ωB97X-D3(BJ) gives the gas-phase ligand exchange Ru(acac)2(CO)2 + Al(CH3)3 → Ru(acac)(CH3)(CO)2 + Al(acac)(CH3)2 (acac: acetylacetonate) a length of the first reactant's ruthenium–oxygen bond undergoing reaction of 2.05 Å, a Mayer bond order of the reacting Ru-O bond in the first reactant of 0.96, a q_Hirshfeld(Ru) in the first reactant of 0.45 e, an internuclear distance of the reacting Al–C bond in the second reactant of 1.96 Å, a MBO(Al–C) for the reacting bond in the second reactant of 1.05 and a Hirshfeld charge on Al in the second reactant of 0.59 e. ωB97X-D3(BJ) predicts that the gas-phase protolysis Ru(EtCp)(dmpd) + HCOOH → Ru(HCOO)(dmpd) + EtCpH (EtCpH: 1-ethylcyclopentadiene, dmpd: 2,4-dimethylpentadienyl) has an interatomic distance R(Ru-O) of the newly created bond in the first product of 2.13 Å, a Ru–O Mayer bond order in the first product (new bond) of 0.79, a Hirshfeld partial charge on the Ru atom of the first product of 0.43 e, a newly formed H–C bond distance in product 2 of 1.11 Å and a second-product Mayer bond order for the newly created H–C bond of 0.92.